DFT results

With PBEsol, we obtain for Fe8Rh3Pd2Ni3 (Amm2) a volumetric mass density of 9.800 g/cm3, a nearest-neighbor distance averaged over all atoms of 2.525 Å, a cell length a of 2.606 Å, a cell parameter along the b axis of 5.199 Å, a lattice parameter c of 28.62 Å and an average distance from the Pd site to its 12 nearest neighbors of 2.606 Å.

Calculations on double perovskite Sr2CrTaO6 (AFM, alternating (001) planes) with r2SCAN yield a volumetric mass density of 6.791 g/cm3 and a nearest-neighbor distance averaged over all atoms of 2.137 Å.